Computed values

PBEsol+SOC predicts that Ba2IrZnO6 (#225) ((001)-plane biaxial strain: -1%) (remark: not the ground state) has a magnetic moment per atom of 0.16 μ_B/atom.

DFT-HSE06 predicts that Sr3ZnGa3Si2 (#189) has a density of electronic states g(E) within roughly 0.2 eV on either side of the Fermi level of 0.245 states/eV per atom.

DFT-PBEsol gives AuNiSn (#129) (remark: without LO-TO splitting) an ω_max(Γ) of 208 cm-1.

DFT-PBEsol predicts that CdGeAsSb (Cc) (on the lattice of CdSnAsSb) has a frequency of the lowest Γ-point optical mode (negative values denote imaginary frequencies) of 44.74 cm-1.

SevenNet-l3i5 (machine-learned potential) predicts that Ni2InAuSn2 (#115) has a volume per atom of 19.4 Å3/atom.

HISS gives Ta2IrCo3 (R-3m) (remark: doubtful: the cells may be in different spin or electronic states, so their differences needn't come from the stated change; without LO-TO splitting) an ω_max(Γ) of 433 cm-1.

DFT-PBEsol gives LaBiO2S (#107) (remark: doubtful) a harmonic mean of the directional hole effective masses of 1.609 m_e.

PET-OMat-S (machine-learned potential) predicts that Ag4RhNi (I422) (remark: without LO-TO splitting) has an ω_max(Γ) of 305 cm-1.

DFT-PBEsol gives RbYO2 (P63/mmc) a ΔEf of -2.78 eV/atom.

SevenNet-0 (machine-learned potential) predicts that orthorhombic NiGe (Pnma) (-3% uniaxial strain along [010]) has an E_strain of 1.464 meV per atom and a uniaxial normal stress (compression negative) of -1.073 GPa.

DFT-PBEsol gives ordered SrPdAuSi1.5Ge0.5 (#5) an incompressibility of 98 GPa.

DFT-r2SCAN predicts that RuRh3 (#65) has an electron-phonon resistivity at 300 K of 7.4 μΩ cm.

DFT-PBEsol gives Cs4ZnSb2 (#166) a theoretical VBM–CBM gap of 0.90 eV.

DFT-r2SCAN gives CrMo2Pd6Zn3 (#65) (remark: not the ground state) a mass per unit volume of 10.30 g/cm³, an average nearest-neighbor distance of 2.626 Å, a lattice parameter a of 3.939 Å, a unit-cell edge length b of 11.95 Å, a lattice constant c of 7.390 Å and an average distance from the Pd site to its 12 nearest neighbors of 2.741 Å.

DFT-r2SCAN predicts that Ca2Cu2In (#71) (remark: without LO-TO splitting) has an ω_max(Γ) of 193 cm-1.

WC predicts that CaLaAl2Si2 (#164) has a volume per atom of 22.1 Å3/atom.

DFT-r2SCAN predicts that RbSnInF6 (#1) (remark: doubtful) has a harmonic mean of the directional hole effective masses of 3.129 m_e, a shear modulus (VRH average) of 11.35 GPa, a Hill Young's modulus EH of 28.47 GPa, a Voigt-Reuss-Hill Poisson ratio ν_VRH of 0.254 and a vL (polycrystal) of 2.734 km s⁻¹.

HSE06+D3(BJ) predicts that CCl2F2 (#43) (3 GPa) (remark: without LO-TO splitting) has an ω_max(Γ) of 1177 cm-1.

PET-OMAD-S (machine-learned potential) gives chalcopyrite BeGeAs2 a shear modulus (VRH average) of 46.85 GPa, a Hill Young's modulus EH of 114.8 GPa, a C11 of 112.5 GPa, a C12 of 47.44 GPa, a C13 of 47.76 GPa and a C33 of 114.8 GPa.

DFT-HSE06 gives TiGeSi (#12) (remark: doubtful: it includes the strain energy of another functional's geometry) a ΔEf of -0.30 eV/atom.

DFT-PBEsol predicts that LiZn2AlSe4 (#82) has a static dielectric constant κ of 8.9.

OFR2 predicts that TiWCoCu (#47) (uniaxial [001] strain of -1%) has a density of electronic states g(E) within roughly 0.2 eV on either side of the Fermi level of 0.877 states/eV per atom, a Fermi-surface average of vF of 3.753 10⁵ m/s, an E_strain of 0.483 meV per atom and a uniaxial normal stress (compression negative) of -1.085 GPa.

HISS predicts that NbNi2Si2 (#69) has a theoretical VBM–CBM gap of 0.00 eV.

DFT-PBEsol predicts that Hf2Te (#139) (same cell size and shape as Ti2Te) has an in-plane ρ0 × λ (⊥ c) of 10.83 10⁻¹⁶ Ω m² and a ρλ figure of merit for c-axis transport of 7.910 10⁻¹⁶ Ω m².